formula; space group; system; theory; remark; isotropic ²⁷Al HFCC [MHz]; b(²⁷Al) = (A∥ − A_iso)/2 [MHz]
α-Al2O3; R-3c; C on O's site next to Zn on Al's site, charge -1, spin 1, about C1 symmetry, nucleus: Al with 5 O at 1.86 to 1.97 Å and 1 C at 2.07 Å, 2.07 Å from the atom with the most spin; PBEsol on HSE06 geometries; the isotropic part lacks core polarization; 39.9; 5.69
wurtzite AlN; -; Al-site Cr (CrAl), charge 0, spin 3/2, about Cs symmetry, nucleus: Al with 4 N at 1.88 to 1.89 Å, 3.05 Å from the atom with the most spin; hybrid DFT (HSE06); the isotropic part lacks core polarization; 5.10; 0.81